Calculated properties

formula	symmetry	theory	result
AgNi(CO₃)₂	C2/c	r²SCAN+U	n-type DOS effective mass 11 m_e; conduction-band effective DOS at room temperature 9.6e+20 cm^-3; energy difference from the first conduction band to the next with the same spin 0.00 eV; hole effective mass mh* 4.1 m_e; hole DOS mass mdh 3.9 m_e; effective density of states in the valence band at room temperature 1.9e+20 cm^-3
Li3FeO2F2	P2/c	r²SCAN+U	formation energy relative to the convex hull 83 meV per atom; D_calc 3.47 g cm⁻³
Bi₃O₂S₃	I4/mmm	r²SCAN+rVV10	n-type DOS effective mass 1.1 m_e; conduction-band effective DOS at room temperature 3.1e+19 cm^-3; energy of the next conduction band above the lowest one 0.00 eV; hole effective mass mh* 1.1 m_e; hole DOS mass mdh 2.2 m_e; effective density of states in the valence band at room temperature 8.2e+19 cm^-3
TiVRh	Cmmm	r²SCAN	electronic DOS at the Fermi energy 0.53 per eV per atom